First-principles data

## amorphous InGaZnO4 (cooled at 3 K/ps), O atom (bonded to 2 In, 1 Ga and 1 Zn; 3.08 Å from the defect) at an O vacancy holding two H (charge 0; as two H on metals; the missing O was bonded to 1 In, 1 Ga and 2 Zn; nearest metals Ga at 1.9 Å, Zn at 2.2 Å, In at 2.4 Å, Zn at 2.5 Å and Ga at 3.5 Å)
LAK on r2SCAN geometries results
remark: such values missed their lab check; a learned potential made the glass
quadrupole coupling C_Q of ¹⁷O: -2.22 MHz

## HfO2 with an amorphous structure, reaction Hf-O + H2O → Hf-OH + H-O of one molecule with one Hf-O bond, at one representative 2.21 Å Hf–O bond, attacked Hf coordinated by 6 O, leaving O by 4 Hf at 92°, 97° and 121° to that bond
r2SCAN+rVV10 results
remark: this method missed its lab check on reaction energies; a learned potential made the glass; other bonds change too; the search is unsure in glasses with a metal
reaction energy (from the free gas and the empty glass, negative if favourable): 1.01 eV

## bare molybdenum(110), reaction MoCp2H2 → C10H11Mo* + H* (by C-H scission; MoCp2H2 = bis(cyclopentadienyl)dihydridomolybdenum) at a full inhibitor layer of acetylacetone (enol) (bound by Hacac → C5H7O2* + ½ H2; 3.3 per nm²), 1.54 nm² supercell, gas pressure 10 Pa
transition-state theory on rev-vdW-DF2//r2SCAN+rVV10 results
remark: not checked against measurements; a higher saddle may lie on the way; a product has no bond to the surface, and might desorb; with estimated vibrations
log10 of the net rate per site in s⁻¹, ignoring competing reactions (150 °C): -37.9
log10 of the net rate per site in s⁻¹, ignoring competing reactions (250 °C): -30.9
log10 of the net rate per site in s⁻¹, ignoring competing reactions (350 °C): -26.1

## a Si dangling bond (backed by three Si) near the interface of HfO2 on Si(001), 0.6 Å into the Si from interface 1, the upper (001) face of Si against HfO2, total charge 0, reaction: Si• + H2 → Si-H + H
r2SCAN+rVV10 results
remark: one path at one site in one model; the released atom ends up bonded, not free; the same calculation in HSE06 missed its lab check
forward barrier: 1.03 eV
reverse barrier: 0.71 eV
reaction energy (final less initial state): 0.32 eV

## gallium nitride (GaN), Ga-site Ru (Ru_Ga), lowest-energy configuration for each charge state
DD-r2SCAN results
remark: the spin is unsure; not checked against measurements
transition level above valence band (0/-1): 3.09 eV
pressure coefficient of the transition level's height above the valence band (0/-1): 24 meV/GPa
pressure coefficient of the transition level's depth below the conduction band (0/-1): 14 meV/GPa

## Al(CH3)ClF* → AlClF* + CH3* on Al-terminated RuAl(100)
rev-vdW-DF2 results
remark: this method puts whole depositions too far uphill
reaction energy (each species adsorbed separately): 0.73 eV

## bismuth (Bi) in R-3m, (0001) cleavage, A7 structure, cleaved between atomic layers separated by 2.53 Å
r2SCAN results
density of broken bonds: 16.9 per nm²
longitudinal elastic stiffness along the plane's normal: 24 GPa

## parallel bilayer InSe sliding from the AbbA BccB to the AbbA CaaC configuration, bottom-up stacking notation, uppercase anions
rev-vdW-DF2 results
remark: not checked against measurements; sensitive to the choice of valence shells
energy of a shear domain wall (Frenkel-Kontorova model): 0.634 eV/nm
energy of a tensile domain wall (Frenkel-Kontorova model): 1.047 eV/nm
width of a tensile domain wall (Frenkel-Kontorova model): 5.59 nm

## Ti(HI)(NH)I2 adsorbed on N/Ti-terminated TiN(100)
RPBE//rev-vdW-DF2 results
remark: the same calculation in rev-vdW-DF2 missed its lab check; some starts fell apart, so it may be short-lived
formation energy (against Ti(s), HI(g), NH3(g) and H2(g)): -3.52 eV

## gaseous Ge(allyl)Cl3, name: (allyl)trichlorogermane
ωB97X-D3(BJ) results
zero-point energy: 2.062 eV

## rhombohedral germanium telluride, Ge-site Ga (Ga_Ge), Δμi = 0 for all elements, relative to the elemental phases
r2SCAN+rVV10 with HSE06 band edges results
remark: not checked against measurements
formation energy with Fermi level in mid gap: -0.41 eV
most stable charge with Fermi level in mid gap: -1 e

## aqueous oxidation of the Si-B bond of Si(OH)3-BH3⁻ (a cluster model of boron-doped silicon) by H2O2, single-step oxidation in 1 M etchant, 3 extra water molecules treated explicitly
LC-ωPBE-D3(BJ)/SMD//B3LYP-D4 results
remark: this method missed its lab check; B3LYP-D4 and ωB97M-V disagree, so the saddle may be misplaced
Gibbs energy barrier at 25 °C (largest rise from the reactants or any minimum reached first): 170.5 kJ/mol
log10 of the Eyring rate per bond in s⁻¹ (25 °C, 1 mol/L of etchant): -17.1

## ScAl7N8 in Cm, Al-site Hf (Hf_Al), ordered compound, not a random alloy, Wyckoff site 2a, 4 × N at d_avg = 1.91 Å
r2SCAN results
unpaired electrons (charge +1): 0.0
unpaired electrons (charge 0): 1

## disilicon dinitride oxide (Si2ON2) in Cmc21, O-site S (S_O)
r2SCAN results
distance from the S atom to its nearest neighbour, Si (charge +1): 2.15 Å
displacement of the S atom from the lattice site (charge +1): 0.80 Å
distance from the S atom to its nearest neighbour, Si (charge 0): 2.09 Å
displacement of the S atom from the lattice site (charge 0): 0.76 Å
distance from the S atom to its nearest neighbour, Si (charge -2): 2.21 Å
displacement of the S atom from the lattice site (charge -2): 1.70 Å

## gas-phase dissociative ionization e⁻ + AlH2Ph → AlH2⁺ + Ph + 2 e⁻
CCSD(T)//ωB97X-D3(BJ) results
remark: not checked against measurements
thermochemical threshold energy at 0 K: 11.11 eV

## reaction Ru(chd)(CO)3(g) → Ru(s) + 11/2 C(s) + 3/2 CO2(g) + 2 CH4(g), chd: 1,3-cyclohexadiene
rev-vdW-DF2 results
remark: this method missed its lab check, putting depositions too far uphill
electronic reaction energy: -3.62 eV
reaction free energy with each gas at 1 bar (200 °C): -4.99 eV
reaction free energy with each gas at 1 bar (300 °C): -5.26 eV
reaction free energy with each gas at 1 bar (400 °C): -5.51 eV